Simulation summary

Task: estimate the r²SCAN result for Bi₂Ag₄O₅ (Pnna).
Answer: formation enthalpy -0.67 eV/atom